Relaxed structures from a DFT study of a regular Si-Si bond near the interface of SiO2 on relaxed Si0.25Ge0.75(001)

They can include metastable forms and reference structures, such as a clean host or a free molecule. Learned potentials proposed many of the starting structures, and made any amorphous part.

A periodic cell (Ge70H4O72Si66, charge +2), relaxed in r2SCAN:
212
Lattice="11.2212 0 0 0 11.2212 0 0.0683 0.5976 30.4881" pbc="T T T"
O 10.595 5.569 0.1
O 11.144 0.322 0.37
Ge 1.675 7.427 0.435
O 5.382 9.296 0.45
O 3.583 11.12 0.439
Ge 6.679 1.166 0.473
Si 4.799 4.814 0.686
Si 6.697 6.373 0.699
Si 0.98 1.494 0.798
Si 10.086 10.373 0.805
Si 9.65 4.492 0.855
Si 5.892 8.37 1.699
Si 2.776 0.372 1.809
Ge 2.904 5.817 1.843
Ge 5.677 2.932 1.912
Ge 0.11 8.634 1.94
Ge 8.342 0.195 2.021
Ge 11.053 3.044 2.105
Ge 8.326 5.746 2.305
Ge 4.181 1.61 3.311
Ge 1.462 4.414 3.306
Ge 4.291 7.265 3.254
Ge 7.059 9.821 3.303
Ge 1.579 10.023 3.287
Ge 9.866 7.271 3.391
Ge 9.707 1.604 3.494
Ge 7.018 4.195 3.558
Ge 0.044 0.139 4.739
Si 2.835 3.012 4.749
Si 2.917 8.621 4.739
Ge 5.595 11.309 4.686
Ge 0.035 5.788 4.773
Ge 5.569 5.763 4.778
Si 8.479 8.61 4.82
Si 8.432 2.945 4.989
Ge 1.443 1.599 6.116
Ge 1.479 7.225 6.106
Ge 7.065 7.169 6.129
Si 4.234 9.973 6.138
Si 9.863 9.98 6.149
Ge 7 1.486 6.177
Si 4.186 4.368 6.151
Si 9.862 4.383 6.184
Ge 2.851 0.158 7.55
Ge 5.636 8.593 7.55
Ge 0.034 2.983 7.574
Ge 5.589 2.965 7.563
Ge 2.83 5.775 7.571
Ge 8.459 5.767 7.586
Ge 0.033 8.597 7.567
Ge 8.469 11.339 7.588
Ge 4.207 1.577 9.007
Ge 9.843 1.577 8.984
Ge 7.052 4.335 8.979
Ge 1.444 4.362 8.996
Ge 4.226 7.198 8.972
Ge 9.835 7.198 8.997
Ge 1.458 9.975 8.992
Ge 7.054 9.953 8.995
Si 2.845 2.994 10.417
Si 8.47 2.967 10.399
Ge 11.221 5.743 10.419
Ge 5.613 5.755 10.399
Si 2.856 8.586 10.409
Si 8.436 8.586 10.411
Ge 0.028 11.378 10.429
Ge 5.641 11.378 10.424
Si 9.81 9.963 11.743
Ge 1.462 1.61 11.805
Ge 7.084 1.6 11.799
Si 9.823 4.329 11.782
Si 4.213 4.366 11.775
Ge 1.456 7.155 11.764
Ge 7.032 7.183 11.778
Si 4.24 9.96 11.761
Ge 11.182 8.543 13.11
Ge 11.241 3.009 13.241
Ge 5.659 3.055 13.188
Ge 2.825 5.713 13.229
Ge 8.425 5.722 13.166
Ge 5.587 8.572 13.213
Ge 2.908 11.386 13.172
Ge 8.488 11.365 13.206
Ge 1.395 9.956 14.43
Ge 4.34 1.603 14.595
Ge 9.838 7.084 14.567
Ge 7.09 9.918 14.592
Ge 9.846 1.597 14.655
Ge 1.448 4.339 14.749
Ge 7.002 4.463 14.704
Ge 4.14 7.185 14.651
Si 8.508 8.521 15.946
Si 2.666 8.596 15.933
Si 8.434 3.025 16.009
Ge 0.088 11.339 15.972
Ge 5.76 11.364 16.016
Si 2.889 2.867 16.066
Ge 11.236 5.812 16.161
Ge 5.564 5.919 16.164
Si 2.048 0.853 17.146
Si 10.309 9.503 17.126
Ge 3.778 10.365 17.051
Si 0.839 7.835 17.273
Si 7.221 1.55 17.354
Si 4.266 4.298 17.407
Ge 9.906 4.202 17.524
Si 7.059 7.388 17.451
H 10.932 3.154 17.977
O 8.438 0.892 18.267
O 7.742 6.261 18.388
O 3.292 5.089 18.504
O 6.493 8.553 18.465
H 3.987 10.004 18.515
Si 5.554 2.666 18.568
O 9.883 9.925 18.657
O 1.867 0.794 18.797
O 1.038 7.716 18.913
O 4.366 1.611 18.989
Si 8.884 5.516 19.256
Si 9.008 11.081 19.385
Si 2.927 1.591 19.738
O 0.89 5.235 19.657
O 2.267 3.046 19.827
Si 2.377 4.631 19.771
O 9.95 6.635 19.764
O 6.259 3.177 19.927
Si 0.331 6.722 19.986
Si 6.65 9.166 19.968
O 7.693 10.395 20.035
O 9.976 0.619 20.454
O 8.164 4.848 20.546
O 5.202 9.691 20.496
Si 6.716 4.274 21.01
O 5.58 5.425 21.031
O 7.153 8.013 21.005
O 3.181 1.008 21.201
O 2.986 5.112 21.172
O 3.959 7.506 21.259
O 0.672 7.18 21.485
Si 4.224 5.977 21.708
Si 4.409 8.985 21.736
Si 10.551 11.463 21.938
O 10.033 9.95 22.148
O 3.117 9.826 22.195
O 0.939 11.447 22.183
O 6.843 3.506 22.407
Si 2.546 11.338 22.383
Si 6.933 7.987 22.617
O 5.527 8.768 22.918
O 9.889 1.24 23.013
Si 0.509 6.922 23.071
O 6.901 6.466 23.154
O 4.232 5.834 23.317
O 11.025 5.5 23.369
O 8.138 8.678 23.393
Si 9.658 9.152 23.492
O 10.754 8.014 23.727
O 3.085 0.636 23.817
O 1.938 7.008 23.8
Si 6.562 3.053 23.928
O 5.168 2.257 24.07
Si 9.312 1.962 24.335
O 9.812 3.474 24.308
O 7.699 1.99 24.357
Si 3.21 6.303 24.486
Si 10.132 5 24.619
Si 7.184 5.926 24.662
O 6.586 4.422 24.818
O 8.786 5.867 24.843
O 9.676 10.104 24.761
Si 4.069 1.383 24.867
O 2.788 5.002 25.332
O 3.928 7.378 25.452
O 9.822 1.252 25.703
O 3.163 2.42 25.708
O 6.53 6.992 25.709
O 4.761 11.582 25.937
O 10.983 5.107 25.987
Si 10.23 10.938 25.984
O 0.622 10.8 26.115
Si 3.208 3.87 26.39
Si 5.193 7.592 26.434
O 5.223 9.157 26.87
O 4.651 4.182 27.049
Si 4.512 10.583 27.196
O 9.579 10.319 27.34
O 2.907 10.438 27.385
Si 1.426 11.034 27.503
O 2.186 3.861 27.623
Si 10.736 5.073 27.568
O 1.328 1.381 27.847
O 5.014 6.711 27.79
O 9.235 5.59 27.926
O 10.943 3.569 28.177
Si 5.235 5.155 28.186
O 0.578 6.109 28.244
O 6.797 4.748 28.328
Si 1.183 2.881 28.39
O 5.049 11.17 28.639
Si 10.292 9.763 28.672
O 0.634 10.225 28.673
O 10.318 8.164 28.871
Si 8.073 5.43 29.027
Si 0.168 7.088 29.464
O 4.519 4.953 29.634
H 7.445 2.337 29.737
O 7.544 6.831 29.714
O 9.488 10.4 29.925
O 1.574 2.864 29.96
O 8.673 4.482 30.228
Si 5.102 11.333 30.261
H 2.762 9.053 30.438

A periodic cell (Ge70H4O72Si66), relaxed in r2SCAN:
212
Lattice="11.2212 0 0 0 11.2212 0 0.0683 0.5976 30.4881" pbc="T T T"
O 10.646 5.579 0.1
Ge 7.237 1.184 0.265
O 5.713 9.323 0.259
O 0.289 0.287 0.512
Ge 1.791 7.409 0.504
Si 4.876 4.782 0.643
O 4.346 0.221 0.682
Si 6.695 6.405 0.661
Si 9.613 4.591 0.88
Si 10.336 10.417 0.882
Si 1.1 1.623 0.999
Ge 6.018 2.912 1.62
Si 5.971 8.4 1.597
Ge 2.976 5.75 1.875
Ge 0.269 8.679 2.004
Ge 8.548 0.162 2.061
Ge 10.933 3.102 2.084
Ge 4.637 1.048 2.347
Ge 8.313 5.856 2.305
Si 2.433 1.086 2.892
Ge 4.316 7.31 3.215
Ge 7.195 9.73 3.241
Ge 1.367 4.438 3.299
Ge 9.933 7.31 3.419
Ge 7.043 4.194 3.5
Ge 9.745 1.611 3.588
Ge 1.523 10.135 3.561
Ge 5.663 11.204 4.448
Si 2.514 2.81 4.623
Ge 5.511 5.687 4.701
Ge 11.229 5.791 4.781
Si 8.485 8.534 4.829
Si 2.922 8.61 4.758
Ge 11.105 11.31 4.94
Si 8.41 2.958 4.975
Si 4.082 4.187 5.979
Ge 6.942 1.448 6.079
Ge 7.01 7.099 6.099
Ge 1.459 7.209 6.116
Si 4.266 9.995 6.067
Si 9.829 4.384 6.206
Ge 1.296 1.566 6.254
Si 9.729 9.913 6.265
Ge 5.527 2.902 7.457
Ge 2.791 5.659 7.459
Ge 5.61 8.579 7.487
Ge 2.844 11.356 7.51
Ge 11.154 2.987 7.638
Ge 8.416 5.749 7.57
Ge 11.222 8.559 7.574
Ge 8.346 11.327 7.588
Ge 6.991 4.286 8.925
Ge 4.185 7.133 8.886
Ge 9.752 1.542 9.003
Ge 4.177 1.556 8.988
Ge 1.408 4.346 9.002
Ge 9.795 7.166 9.008
Ge 1.442 9.95 8.974
Ge 6.984 9.919 9.009
Ge 5.575 5.725 10.328
Si 2.83 8.53 10.345
Si 8.396 2.944 10.375
Si 2.817 2.972 10.381
Ge 11.186 5.721 10.405
Si 8.403 8.571 10.385
Ge 5.584 11.351 10.405
Ge 11.215 11.352 10.387
Si 4.185 4.352 11.745
Ge 1.422 7.139 11.75
Ge 6.994 7.152 11.742
Si 4.193 9.919 11.737
Si 9.782 9.942 11.727
Ge 1.431 1.588 11.777
Ge 7.034 1.574 11.791
Si 9.778 4.299 11.759
Ge 8.394 5.708 13.126
Ge 11.156 8.531 13.082
Ge 2.869 11.355 13.134
Ge 5.62 3.042 13.155
Ge 11.211 2.986 13.199
Ge 2.805 5.7 13.189
Ge 5.562 8.55 13.173
Ge 8.46 11.349 13.171
Ge 1.361 9.942 14.42
Ge 9.804 7.074 14.541
Ge 4.308 1.586 14.565
Ge 9.821 1.58 14.624
Ge 4.119 7.169 14.628
Ge 7.061 9.906 14.568
Ge 1.423 4.326 14.707
Ge 6.975 4.45 14.671
Si 8.489 8.521 15.927
Si 2.646 8.582 15.911
Si 2.86 2.86 16.034
Si 8.415 3.013 15.967
Ge 0.064 11.336 15.957
Ge 5.744 11.364 15.994
Ge 11.226 5.81 16.116
Ge 5.557 5.918 16.14
Ge 3.756 10.357 17.026
Si 2.026 0.851 17.126
Si 10.296 9.497 17.111
Si 7.223 1.55 17.339
Si 0.825 7.819 17.258
Si 4.264 4.282 17.363
Si 7.053 7.393 17.444
Ge 9.899 4.195 17.463
H 10.919 3.15 17.94
O 8.45 0.91 18.266
O 7.752 6.275 18.387
Si 5.549 2.663 18.539
O 3.322 5.074 18.497
O 6.503 8.545 18.497
H 3.961 9.994 18.495
O 9.877 9.921 18.653
O 1.858 0.809 18.788
O 4.377 1.581 18.948
O 1.029 7.686 18.906
Si 8.895 5.488 19.211
Si 9.021 11.092 19.372
Si 2.951 1.574 19.712
O 0.923 5.197 19.655
Si 2.421 4.622 19.767
O 9.964 6.581 19.775
O 2.327 3.039 19.866
O 6.158 3.207 19.94
Si 0.344 6.677 19.976
Si 6.672 9.183 19.982
O 7.702 10.425 20.039
O 9.995 0.615 20.454
O 8.166 4.801 20.492
O 5.226 9.702 20.532
Si 6.713 4.288 20.988
O 7.21 8.067 21.047
O 5.629 5.488 21.067
O 3.223 0.976 21.171
O 3.03 5.133 21.163
O 3.973 7.535 21.315
O 0.695 7.106 21.488
Si 4.252 5.999 21.728
Si 4.441 9.01 21.781
Si 10.582 11.474 21.934
O 10.106 9.949 22.159
O 0.971 11.492 22.191
O 3.155 9.853 22.262
O 6.868 3.534 22.393
Si 2.58 11.373 22.39
Si 6.994 8.052 22.657
O 9.892 1.234 23.014
O 5.566 8.792 22.957
Si 0.547 6.883 23.079
O 7.017 6.527 23.183
O 4.253 5.828 23.338
O 8.165 8.802 23.448
O 11.133 5.449 23.464
Si 9.724 9.166 23.51
O 10.73 7.942 23.685
O 3.113 0.726 23.807
O 1.976 7.049 23.807
Si 6.592 3.108 23.919
O 5.167 2.372 24.071
O 7.694 2 24.338
Si 9.308 1.962 24.331
O 9.803 3.476 24.31
Si 3.244 6.338 24.506
Si 10.199 4.969 24.696
Si 7.281 5.972 24.689
O 6.674 4.47 24.811
O 9.9 10.084 24.792
Si 4.094 1.466 24.867
O 8.881 5.891 24.905
O 2.786 5.067 25.386
O 3.996 7.43 25.426
O 9.808 1.252 25.699
O 3.178 2.475 25.737
O 6.605 7.047 25.713
O 4.839 11.661 25.892
Si 10.346 10.985 26.015
O 11.036 4.977 26.076
O 0.741 10.992 26.162
Si 3.241 3.926 26.43
Si 5.258 7.663 26.415
O 5.301 9.235 26.824
O 4.718 4.262 26.992
Si 4.638 10.683 27.184
O 9.715 10.35 27.367
O 3.037 10.562 27.403
Si 1.552 11.138 27.563
O 2.3 3.906 27.726
Si 10.821 5.089 27.667
O 5.058 6.788 27.764
O 9.305 5.61 27.941
O 1.436 1.453 28.015
Si 5.282 5.228 28.153
O 0.632 6.207 28.248
O 6.845 4.824 28.278
O 11.093 3.648 28.399
Si 1.34 2.95 28.588
O 5.238 11.296 28.576
Si 10.432 9.829 28.72
O 0.788 10.221 28.659
Si 8.105 5.507 29.014
O 10.387 8.239 28.963
Si 0.242 7.142 29.524
H 8.233 2.221 29.63
O 4.533 5.017 29.57
O 7.567 6.91 29.671
O 9.709 10.571 29.953
O 1.806 2.906 30.14
O 8.664 4.577 30.228
Si 5.562 11.445 30.188
H 2.891 9.005 30.463

A periodic cell (Ge70H4O72Si66, charge +1, net moment 1 μB), relaxed in r2SCAN:
212
Lattice="11.2212 0 0 0 11.2212 0 0.0683 0.5976 30.4881" pbc="T T T"
O 10.587 5.564 0.101
O 11.142 0.323 0.36
O 3.58 11.124 0.44
Ge 6.678 1.17 0.487
Ge 1.674 7.425 0.457
O 5.376 9.297 0.454
Si 4.798 4.815 0.698
Si 6.69 6.376 0.711
Si 0.978 1.492 0.807
Si 10.086 10.375 0.813
Si 9.644 4.492 0.873
Si 5.889 8.37 1.706
Si 2.77 0.374 1.814
Ge 5.675 2.934 1.919
Ge 2.906 5.816 1.855
Ge 0.106 8.641 1.947
Ge 8.344 0.191 2.025
Ge 11.053 3.041 2.107
Ge 8.32 5.748 2.313
Ge 4.179 1.607 3.319
Ge 1.462 4.411 3.318
Ge 4.296 7.264 3.267
Ge 7.055 9.82 3.311
Ge 1.582 10.023 3.3
Ge 9.866 7.272 3.404
Ge 9.71 1.599 3.506
Ge 7.017 4.192 3.572
Ge 0.042 0.136 4.743
Si 2.917 8.62 4.741
Ge 5.593 11.307 4.687
Si 2.833 3.009 4.752
Ge 0.034 5.787 4.774
Ge 5.57 5.753 4.783
Si 8.48 8.611 4.821
Si 8.436 2.941 4.989
Ge 1.442 1.596 6.124
Ge 1.478 7.223 6.114
Ge 7.066 7.167 6.135
Si 4.233 9.972 6.146
Ge 7 1.485 6.184
Si 4.182 4.364 6.162
Si 9.863 4.381 6.192
Si 9.861 9.979 6.16
Ge 2.85 0.156 7.548
Ge 5.636 8.592 7.545
Ge 0.034 2.982 7.572
Ge 5.59 2.961 7.558
Ge 2.827 5.773 7.568
Ge 8.461 5.764 7.582
Ge 0.033 8.594 7.564
Ge 8.467 11.34 7.585
Ge 4.207 1.576 9.01
Ge 9.844 1.574 8.989
Ge 7.052 4.332 8.981
Ge 1.443 4.36 9.001
Ge 4.227 7.196 8.974
Ge 9.835 7.195 9.001
Ge 1.457 9.973 8.996
Ge 7.054 9.951 8.998
Si 2.845 2.993 10.408
Si 8.47 2.966 10.391
Ge 11.219 5.74 10.412
Ge 5.613 5.752 10.388
Si 2.857 8.584 10.4
Si 8.436 8.585 10.402
Ge 0.027 11.375 10.422
Ge 5.64 11.375 10.414
Si 9.809 9.96 11.742
Ge 1.463 1.609 11.802
Ge 7.084 1.598 11.794
Si 9.822 4.327 11.781
Si 4.213 4.365 11.772
Ge 1.454 7.154 11.761
Ge 7.031 7.18 11.774
Si 4.239 9.959 11.76
Ge 11.181 8.541 13.099
Ge 11.242 3.006 13.229
Ge 5.657 3.053 13.173
Ge 2.826 5.713 13.216
Ge 8.424 5.721 13.155
Ge 5.587 8.57 13.2
Ge 2.908 11.384 13.162
Ge 8.486 11.364 13.195
Ge 1.393 9.956 14.425
Ge 4.34 1.604 14.587
Ge 9.843 1.598 14.645
Ge 9.835 7.085 14.56
Ge 4.139 7.184 14.643
Ge 7.087 9.918 14.586
Ge 1.447 4.34 14.739
Ge 6.999 4.461 14.693
Si 8.508 8.523 15.938
Si 2.664 8.594 15.924
Si 8.431 3.022 15.996
Ge 0.085 11.342 15.962
Ge 5.758 11.365 16.006
Si 2.886 2.869 16.056
Ge 11.239 5.814 16.148
Ge 5.564 5.919 16.153
Ge 3.773 10.367 17.039
Si 2.043 0.856 17.136
Si 10.308 9.507 17.118
Si 7.218 1.551 17.346
Si 0.836 7.835 17.264
Si 4.266 4.298 17.396
Si 7.058 7.389 17.44
Ge 9.903 4.205 17.506
H 10.927 3.159 17.972
O 8.431 0.897 18.272
O 7.739 6.269 18.392
O 3.297 5.088 18.505
O 6.491 8.552 18.463
H 3.978 10.008 18.506
Si 5.553 2.668 18.556
O 9.886 9.93 18.654
O 1.865 0.799 18.792
O 1.033 7.714 18.909
O 4.367 1.611 18.984
Si 8.884 5.511 19.243
Si 9.009 11.083 19.379
Si 2.929 1.59 19.729
O 0.892 5.231 19.659
O 2.272 3.046 19.837
Si 2.381 4.63 19.768
O 9.948 6.627 19.768
O 6.245 3.176 19.928
Si 0.329 6.717 19.979
Si 6.652 9.165 19.961
O 7.699 10.39 20.038
O 9.973 0.62 20.456
O 8.162 4.842 20.537
O 5.206 9.693 20.497
Si 6.714 4.274 21.002
O 5.583 5.429 21.035
O 7.152 8.012 21.003
O 3.185 1.004 21.194
O 2.987 5.116 21.172
O 3.962 7.51 21.264
O 0.671 7.173 21.483
Si 4.225 5.978 21.707
Si 4.413 8.989 21.736
Si 10.555 11.466 21.936
O 3.121 9.829 22.199
O 10.042 9.952 22.151
O 0.943 11.452 22.183
O 6.843 3.509 22.403
Si 2.551 11.342 22.38
Si 6.935 7.989 22.614
O 5.531 8.773 22.919
O 9.896 1.242 23.016
Si 0.51 6.917 23.068
O 6.902 6.471 23.156
O 4.232 5.833 23.318
O 11.028 5.496 23.375
O 8.142 8.681 23.389
Si 9.662 9.152 23.491
O 10.755 8.01 23.724
O 3.09 0.643 23.814
O 1.939 7.007 23.8
Si 6.565 3.057 23.923
O 5.174 2.256 24.07
Si 9.316 1.962 24.339
O 9.82 3.473 24.321
O 7.703 1.995 24.353
Si 3.212 6.305 24.487
Si 10.135 5.002 24.629
Si 7.184 5.929 24.663
O 6.586 4.425 24.815
O 8.786 5.867 24.842
O 9.68 10.1 24.764
Si 4.072 1.387 24.869
O 2.791 5.007 25.337
O 3.931 7.384 25.449
O 9.818 1.245 25.705
O 3.168 2.427 25.705
O 6.53 6.996 25.709
O 4.762 11.585 25.939
O 10.982 5.118 25.996
Si 10.231 10.932 25.989
O 0.624 10.801 26.114
Si 3.211 3.875 26.398
Si 5.193 7.595 26.437
O 5.224 9.161 26.869
O 4.654 4.187 27.054
Si 4.513 10.587 27.204
O 9.583 10.311 27.342
O 2.908 10.438 27.38
Si 1.428 11.036 27.504
O 2.188 3.86 27.626
Si 10.736 5.078 27.581
O 1.333 1.385 27.838
O 5.012 6.713 27.788
O 9.232 5.589 27.932
O 10.945 3.568 28.174
Si 5.237 5.159 28.197
O 6.8 4.753 28.328
O 0.579 6.109 28.255
Si 1.184 2.88 28.397
O 5.046 11.172 28.644
Si 10.295 9.761 28.682
O 0.636 10.229 28.671
O 10.326 8.163 28.874
Si 8.072 5.433 29.041
Si 0.173 7.088 29.481
O 4.519 4.957 29.638
H 7.439 2.328 29.741
O 7.54 6.833 29.721
O 9.489 10.401 29.927
O 1.576 2.859 29.962
O 8.672 4.481 30.235
Si 5.101 11.338 30.274
H 2.753 9.048 30.437

A periodic cell (Ge70H4O72Si66), relaxed in r2SCAN:
212
Lattice="11.2212 0 0 0 11.2212 0 0.0683 0.5976 30.4881" pbc="T T T"
O 10.673 5.429 0.146
Si 1.944 0.648 0.24
O 0.454 11.164 0.151
Ge 6.508 1.153 0.461
O 5.079 9.364 0.497
Ge 1.67 7.429 0.553
Si 4.813 4.863 0.734
Si 10.326 10.386 0.702
Si 6.76 6.381 0.752
Si 9.824 4.273 0.917
Si 5.817 8.457 1.677
Ge 8.454 0.275 1.849
Ge 5.587 2.943 1.947
Ge 2.925 5.85 1.923
Ge 0.081 8.656 2.021
Ge 0.154 2.799 2.265
Ge 8.416 5.63 2.325
Si 2.061 1 2.443
Ge 7.076 9.938 3.204
Ge 4.261 7.374 3.296
Ge 1.466 4.505 3.436
Ge 9.816 7.287 3.446
Ge 9.662 1.647 3.543
Ge 4.074 1.77 3.459
Ge 1.351 10.156 3.493
Ge 6.942 4.236 3.604
Ge 5.559 0.157 4.652
Ge 5.519 5.84 4.8
Ge 11.218 5.867 4.832
Si 2.86 8.748 4.76
Si 8.399 8.675 4.793
Ge 11.046 0.172 4.931
Si 2.814 3.169 4.922
Si 8.378 3.004 5
Ge 6.942 1.552 6.205
Ge 1.371 1.664 6.173
Si 9.82 4.434 6.222
Ge 7.02 7.236 6.151
Ge 1.439 7.32 6.157
Si 4.216 10.052 6.162
Si 4.167 4.497 6.279
Si 9.707 9.989 6.28
Ge 2.811 0.224 7.555
Ge 8.354 0.175 7.647
Ge 5.564 3.032 7.595
Ge 11.199 3.045 7.612
Ge 8.424 5.828 7.588
Ge 2.78 5.885 7.628
Ge 11.192 8.647 7.609
Ge 5.593 8.654 7.559
Ge 4.162 1.64 9.033
Ge 9.789 1.623 9.018
Ge 1.396 4.427 9.033
Ge 7.03 4.395 9.013
Ge 9.791 7.236 9.043
Ge 4.191 7.28 9.025
Ge 1.42 10.036 9.017
Ge 6.976 10.002 9.059
Ge 5.573 0.212 10.446
Ge 11.21 0.209 10.431
Si 8.437 3.023 10.412
Si 2.804 3.053 10.419
Ge 5.579 5.808 10.397
Ge 11.174 5.786 10.442
Si 8.391 8.635 10.42
Si 2.817 8.656 10.426
Ge 7.046 1.649 11.808
Ge 1.43 1.659 11.816
Si 4.184 4.415 11.782
Si 9.789 4.366 11.812
Ge 1.42 7.205 11.777
Ge 6.998 7.222 11.796
Si 4.191 10.017 11.8
Si 9.778 10.006 11.753
Ge 11.151 8.588 13.101
Ge 11.216 3.046 13.241
Ge 5.623 3.099 13.178
Ge 2.8 5.76 13.216
Ge 8.39 5.76 13.168
Ge 5.555 8.612 13.207
Ge 2.864 11.436 13.185
Ge 8.455 11.409 13.19
Ge 1.359 9.991 14.44
Ge 4.316 1.646 14.597
Ge 9.821 1.627 14.646
Ge 9.816 7.121 14.558
Ge 7.066 9.954 14.581
Ge 1.434 4.376 14.739
Ge 6.972 4.49 14.703
Ge 4.118 7.218 14.652
Si 2.642 8.624 15.928
Si 8.494 8.562 15.927
Si 8.41 3.043 15.992
Ge 0.053 11.373 15.975
Ge 5.74 11.393 16
Si 2.863 2.905 16.064
Ge 11.229 5.849 16.134
Ge 5.543 5.949 16.159
Ge 3.755 10.397 17.035
Si 2.019 0.884 17.128
Si 10.299 9.522 17.12
Si 7.216 1.557 17.34
Si 0.828 7.851 17.274
Si 4.263 4.313 17.399
Si 7.053 7.419 17.417
Ge 9.901 4.229 17.474
H 10.92 3.185 17.953
O 8.416 0.898 18.287
O 7.758 6.317 18.374
O 6.483 8.583 18.444
Si 5.552 2.669 18.533
O 3.308 5.07 18.545
H 3.959 10.045 18.506
O 9.877 9.927 18.663
O 1.846 0.811 18.789
O 4.355 1.619 18.948
O 1.04 7.704 18.92
Si 8.895 5.53 19.205
Si 9.005 11.083 19.384
Si 2.934 1.573 19.719
O 0.896 5.208 19.664
Si 2.382 4.606 19.793
O 9.96 6.624 19.776
O 2.279 3.023 19.897
O 6.239 3.144 19.922
Si 0.341 6.698 19.982
Si 6.661 9.159 19.951
O 7.708 10.382 20.064
O 9.981 0.612 20.46
O 8.169 4.835 20.48
O 5.224 9.681 20.516
Si 6.739 4.253 20.964
O 5.593 5.395 21.012
O 7.158 7.968 20.953
O 3.234 0.935 21.156
O 2.983 5.101 21.199
O 3.977 7.482 21.238
O 0.691 7.122 21.496
Si 4.245 5.953 21.689
Si 4.444 8.946 21.74
Si 10.596 11.428 21.916
O 10.109 9.9 22.108
O 0.987 11.419 22.146
O 3.163 9.787 22.232
O 6.941 3.491 22.359
Si 2.591 11.306 22.358
Si 6.976 7.913 22.566
O 5.57 8.681 22.909
O 9.959 1.187 23.024
O 6.993 6.39 23.1
Si 0.554 6.865 23.082
O 4.298 5.821 23.298
O 8.194 8.61 23.312
O 11.097 5.441 23.427
Si 9.704 9.099 23.44
O 10.8 7.969 23.725
O 3.118 0.646 23.783
O 1.991 6.958 23.801
O 5.231 2.22 23.942
Si 6.631 3.011 23.86
Si 9.371 1.899 24.346
O 7.758 1.952 24.316
O 9.907 3.399 24.362
Si 3.262 6.236 24.473
Si 7.249 5.855 24.615
Si 10.205 4.931 24.677
O 9.663 10.065 24.696
Si 4.175 1.346 24.794
O 6.63 4.361 24.775
O 8.844 5.786 24.845
O 2.856 4.898 25.267
O 3.966 7.273 25.48
O 6.587 6.927 25.636
O 9.836 1.162 25.714
O 3.347 2.36 25.729
O 4.933 11.52 25.785
Si 10.275 10.842 25.929
O 0.676 10.726 25.959
O 11.027 5.048 26.059
Si 3.301 3.825 26.38
Si 5.275 7.526 26.393
O 5.327 9.105 26.716
Si 4.642 10.535 27.049
O 4.7 4.221 27.082
O 3.025 10.448 27.175
O 9.68 10.152 27.268
Si 1.512 10.945 27.337
O 2.214 3.779 27.545
O 1.316 1.283 27.716
Si 10.813 5.008 27.654
O 5.161 6.718 27.792
O 9.3 5.492 28.005
Si 5.308 5.165 28.24
O 11.045 3.506 28.266
O 0.647 6.063 28.307
Si 1.273 2.765 28.353
O 6.851 4.695 28.406
O 0.783 10.03 28.463
O 5.231 11.044 28.486
Si 10.421 9.66 28.616
O 10.366 8.085 28.952
Si 8.145 5.342 29.125
Si 0.23 7.017 29.56
H 7.106 2.414 29.679
O 4.538 5.024 29.658
O 7.615 6.758 29.77
O 9.685 10.443 29.821
O 1.831 2.624 29.862
Si 4.914 11.309 30.081
O 3.303 11.657 30.106
O 8.757 4.37 30.3
H 2.716 9.05 30.478
